Computed values

- bixbyite In2O3 in Ia-3, Zn on In's site next to Zn on In's site, charge -1, spin 1/2, on the In site with 6 O at a mean 2.18 Å and the In site with 6 O at a mean 2.19 Å, about C1 symmetry, nucleus: Zn with 5 O at 2.05 to 2.16 Å, part of the defect, 2.58 Å from the atom with the most spin: r²SCAN on HSE06 geometries (remark: this charge is never the stable one) ⁶⁷Zn quadrupolar coupling constant C_Q 17.4 MHz, N↑ − N↓ in the atom's Voronoi cell 0.010 electrons
- gallium arsenide, Ga_As–Zn_Ga, charge 0, spin 1/2, about Cs symmetry, nucleus: Zn with 3 As at 2.39 to 2.40 Å, part of the defect, 3.13 Å from the atom with the most spin: r²SCAN on HSE06 geometries (remark: probably depends on the cell's size) ⁶⁷Zn quadrupolar coupling constant C_Q 52.5 MHz, N↑ − N↓ in the atom's Voronoi cell 0.002 electrons
- β-gallium oxide, Zn_Ga–Li_i, charge +2, spin 1, on the Ga site with 4 O at a mean 1.84 Å, about Cs symmetry, nucleus: Zn with 4 O at 1.80 to 2.08 Å, 1 Ga at 2.50 Å and 1 Li at 2.50 Å, part of the defect, 2.99 Å from the atom with the most spin: DD-PBE0 on HSE06 geometries ⁶⁷Zn quadrupolar coupling constant C_Q -49.5 MHz, N↑ − N↓ in the atom's Voronoi cell -0.002 electrons
- wurtzite ZnO in P6<sub>3</sub>mc, substitutional technetium on the zinc site, charge +2, spin 1/2, about Cs symmetry, nucleus: Zn with 4 O at 1.91 to 2.19 Å, 3.02 Å from the atom with the most spin: PBEsol on HSE06 geometries (remark: the ground state is unsure) ⁶⁷Zn quadrupolar coupling constant C_Q 39.6 MHz, N↑ − N↓ in the atom's Voronoi cell 0.012 electrons